S on O's site next to Ta on Hf's site in monoclinic HfO2 in P21/c (charge -1, spin 1, on the O site with 3 Hf at a mean 2.08 Å, about C1 symmetry, nucleus: O with 3 Hf at 2.13 to 2.18 Å and 1 Ta at 2.19 Å, 2.19 Å from the atom with the most spin) was studied in HSE06, where its isotropic ¹⁷O hyperfine coupling a equals -0.13 MHz, its axial ¹⁷O hyperfine coupling b (A∥ = a + 2b) equals 2.39 MHz, its quadrupole coupling eQVzz/h of ¹⁷O equals 0.64 MHz, its field-gradient asymmetry η equals 0.41, its net spin on the atom (in its Voronoi cell) equals 0.081 electrons and its net p spin on the atom (in its PAW sphere) equals 0.019 electrons.

Ca on Al's site next to Ge on Al's site in alpha-Al2O3 in R-3c (charge -1, spin 1/2, about C3 symmetry, nucleus: O with 2 Al at 1.82 to 1.84 Å, 1 Ge at 2.02 Å and 1 Ca at 2.29 Å, 2.02 Å from the atom with the most spin, mean of 3 alike) was studied in DD-PBE0 on HSE06 geometries (remark: this charge is never the stable one), where its isotropic ¹⁷O hyperfine coupling a equals -63.0 MHz, its axial ¹⁷O hyperfine coupling b (A∥ = a + 2b) equals -10.5 MHz, its quadrupole coupling eQVzz/h of ¹⁷O equals 3.98 MHz and its net spin on the atom (in its Voronoi cell) equals 0.062 electrons.

Within PBEsol on HSE06 geometries, Ni replacing Ti (NiTi) in rutile titanium(IV) oxide in P42/mnm (charge +2, spin 1, about Cs symmetry, nucleus: O with 1 Ni at 1.87 Å and 2 Ti at 1.93 to 2.10 Å, 2.6 Å from the atom with the most spin) (remark: a lower, rearranged state exists; the ground state is unsure; not a gapped ground state in this method) is found to have an isotropic ¹⁷O hyperfine coupling a of -2.54 MHz, an axial ¹⁷O hyperfine coupling b (A∥ = a + 2b) of 1.96 MHz, a quadrupole coupling eQVzz/h of ¹⁷O of -7.12 MHz and a net spin on the atom (in its Voronoi cell) of 0.035 electrons.

The H–Zr complex (H(i)–Zr(La)) in hexagonal lanthanum sesquioxide (charge +1, spin 1/2, about C1 symmetry, nucleus: O with 1 H at 1.02 Å and 5 La at 2.47 to 2.94 Å, 1.02 Å from the atom with the most spin) was studied in DD-PBE0 on HSE06 geometries (remark: this charge is never the stable one), where its isotropic ¹⁷O hyperfine coupling a equals -114 MHz, its axial ¹⁷O hyperfine coupling b (A∥ = a + 2b) equals -16.7 MHz, its quadrupole coupling eQVzz/h of ¹⁷O equals -6.04 MHz and its net spin on the atom (in its Voronoi cell) equals 0.102 electrons.

The La–Al complex (LaZr–AlHf) in HfZrO4 (hafnium zirconate) in Pc (polar orthorhombic phase, Hf and Zr in alternate (001) planes, charge -1, spin 1/2, about C1 symmetry, nucleus: O with 2 Zr at 2.04 to 2.17 Å and 1 Hf at 2.13 Å, 4.57 Å from the atom with the most spin) was studied in PBEsol on HSE06 geometries (remark: this charge is never the stable one), where its isotropic ¹⁷O hyperfine coupling a equals -4.71 MHz, its axial ¹⁷O hyperfine coupling b (A∥ = a + 2b) equals -8.22 MHz, its quadrupole coupling eQVzz/h of ¹⁷O equals 0.78 MHz and its net spin on the atom (in its Voronoi cell) equals 0.052 electrons.

Within DD-PBE0 on HSE06 geometries, the Na–N complex (NaMg–NO) in MgO (magnesium monoxide) (charge +1, spin 1/2, about Cs symmetry, nucleus: O with 6 Mg at 2.09 to 2.17 Å, 2.7 Å from the atom with the most spin, mean of 2 alike) (remark: this charge is never the stable one) is found to have an isotropic ¹⁷O hyperfine coupling a of -4.94 MHz, an axial ¹⁷O hyperfine coupling b (A∥ = a + 2b) of -4.45 MHz and a net spin on the atom (in its Voronoi cell) of 0.023 electrons.

The Sc–N complex (ScZr–NO) in monoclinic zirconium(IV) oxide (charge -1, spin 1/2, on the O site with 4 Zr at a mean 2.21 Å, about C1 symmetry, nucleus: O with 3 Zr at 2.05 to 2.18 Å, 2.83 Å from the atom with the most spin) was studied in PBEsol on HSE06 geometries (remark: this charge is never the stable one), where its isotropic ¹⁷O hyperfine coupling a equals -5.34 MHz, its axial ¹⁷O hyperfine coupling b (A∥ = a + 2b) equals -5.88 MHz, its quadrupole coupling eQVzz/h of ¹⁷O equals -0.54 MHz and its net spin on the atom (in its Voronoi cell) equals 0.038 electrons.

Within DD-PBE0 on HSE06 geometries, Ir replacing Ti (IrTi) in antiferrodistortive strontium titanium trioxide (charge +1, spin 1, about C1 symmetry, nucleus: O with 1 Ir at 1.89 Å, 1 Ti at 2.11 Å and 3 Sr at 2.68 to 2.79 Å, 1.89 Å from the atom with the most spin) (remark: some of the distortion may be the host's own) is found to have an isotropic ¹⁷O hyperfine coupling a of -7.58 MHz, an axial ¹⁷O hyperfine coupling b (A∥ = a + 2b) of 10.7 MHz, a quadrupole coupling eQVzz/h of ¹⁷O of -3.96 MHz and a net spin on the atom (in its Voronoi cell) of 0.260 electrons.

Within PBEsol on HSE06 geometries, Te on O's site in β-Ga2O3 in C2/m (charge +1, spin 1/2, on the O site with 3 Ga at a mean 1.91 Å, about Cs symmetry, nucleus: O with 4 Ga at 1.87 to 2.14 Å, 3.09 Å from the atom with the most spin) (remark: this charge is never the stable one) is found to have an isotropic ¹⁷O hyperfine coupling a of -14.0 MHz, an axial ¹⁷O hyperfine coupling b (A∥ = a + 2b) of -4.06 MHz, a quadrupole coupling eQVzz/h of ¹⁷O of -1.83 MHz and a net spin on the atom (in its Voronoi cell) of 0.026 electrons.

The N–Ca complex (NO–CaY) in cubic yttrium sesquioxide in Ia-3 (charge +1, spin 1/2, on the Y site with 6 O at a mean 2.28 Å, about C1 symmetry, nucleus: O with 4 Y at 2.22 to 2.35 Å, 3.01 Å from the atom with the most spin) was studied in DD-PBE0 on HSE06 geometries, where its isotropic ¹⁷O hyperfine coupling a equals -1.88 MHz, its axial ¹⁷O hyperfine coupling b (A∥ = a + 2b) equals -1.34 MHz and its net spin on the atom (in its Voronoi cell) equals 0.007 electrons.

Within DD-PBE0 on HSE06 geometries, P on Si's site next to Ti on Hf's site in HfSiO4 in I41/amd (charge 0, spin 1/2, about C2v symmetry, nucleus: O with 1 Si at 1.62 Å, 1 Hf at 2.10 Å and 1 Ti at 2.14 Å, 2.14 Å from the atom with the most spin, mean of 2 alike) is found to have an isotropic ¹⁷O hyperfine coupling a of 1.89 MHz, an axial ¹⁷O hyperfine coupling b (A∥ = a + 2b) of -1.62 MHz and a net spin on the atom (in its Voronoi cell) of 0.009 electrons.

The Si–F complex (SiGe–FO) in alpha-quartz germanium(IV) oxide in P3121 (charge 0, spin 1/2, about C1 symmetry, nucleus: O with 2 Ge at 1.74 to 1.78 Å, 1.78 Å from the atom with the most spin) was studied in HSE06 (remark: this charge is never the stable one), where its isotropic ¹⁷O hyperfine coupling a equals -61.3 MHz, its axial ¹⁷O hyperfine coupling b (A∥ = a + 2b) equals -21.5 MHz, its quadrupole coupling eQVzz/h of ¹⁷O equals -6.84 MHz, its field-gradient asymmetry η equals 0.78, its net spin on the atom (in its Voronoi cell) equals 0.123 electrons and its net s spin on the atom (in its PAW sphere) equals 0.008 electrons.

Within DD-PBE0 on HSE06 geometries, the vacancy–S complex (VO–SO) in quartz (silicon(IV) oxide) in P3221 (charge +1, spin 1/2, about C1 symmetry, nucleus: O with 2 Si at 1.61 Å, 1.61 Å from the atom with the most spin) (remark: this charge is never the stable one) is found to have an isotropic ¹⁷O hyperfine coupling a of -52.3 MHz, an axial ¹⁷O hyperfine coupling b (A∥ = a + 2b) of -7.89 MHz, a quadrupole coupling eQVzz/h of ¹⁷O of -5.42 MHz and a net spin on the atom (in its Voronoi cell) of 0.050 electrons.

The O–O complex (ON–ON) in AlN (aluminium nitride) (charge +1, spin 1/2, about Cs symmetry, nucleus: O with 4 Al at 1.87 to 2.00 Å, part of the defect, 2.0 Å from the atom with the most spin, mean of 2 alike) was studied in HSE06 (remark: this charge is never the stable one), where its isotropic ¹⁷O hyperfine coupling a equals -180 MHz, its axial ¹⁷O hyperfine coupling b (A∥ = a + 2b) equals -9.43 MHz, its quadrupole coupling eQVzz/h of ¹⁷O equals -0.64 MHz, its field-gradient asymmetry η equals 0.56, its net spin on the atom (in its Voronoi cell) equals 0.095 electrons and its net s spin on the atom (in its PAW sphere) equals 0.018 electrons.

The Sb–Ga complex (SbSn–GaSn) in rutile tin(IV) oxide (charge +1, spin 1/2, about Cs symmetry, nucleus: O with 1 Ga at 2.16 Å and 2 Sn at 2.18 to 2.21 Å, with the most spin) was studied in PBEsol on HSE06 geometries, where its isotropic ¹⁷O hyperfine coupling a equals -17.8 MHz, its axial ¹⁷O hyperfine coupling b (A∥ = a + 2b) equals -65.6 MHz, its quadrupole coupling eQVzz/h of ¹⁷O equals -2.87 MHz and its net spin on the atom (in its Voronoi cell) equals 0.460 electrons.

Within r2SCAN on HSE06 geometries, the N–N complex (NO–NO) in InGaZnO4 (indium gallium zinc oxide) in P2/m (Ga and Zn ordered in rows, charge -1, spin 1/2, on the O site with 2 Ga and 2 Zn at a mean 2.03 Å and the O site with 2 Ga and 2 Zn at a mean 2.03 Å, about C1 symmetry, nucleus: O with 1 Ga at 1.84 Å and 2 Zn at 1.92 to 2.02 Å, 2.83 Å from the atom with the most spin) (remark: in a test radical the isotropic part was over 25% off the all-electron value) is found to have an isotropic ¹⁷O hyperfine coupling a of -11.5 MHz and an axial ¹⁷O hyperfine coupling b (A∥ = a + 2b) of -7.74 MHz.